Calculated properties

ZrNbCN [Pmma, orthorhombic], +1% (001) biaxial strain
functional: HSE06 hybrid DFT
density of states within about 0.2 eV of the Fermi level: 0.171 states/eV per atom